First-principles data

Task: estimate the r2SCAN result for tetragonal IrRuMn₆ in P4/m.
Answer: states at Fermi level with spin-orbit coupling 0.62 per eV per atom and cohesive energy with spin-orbit coupling 4.23 eV/atom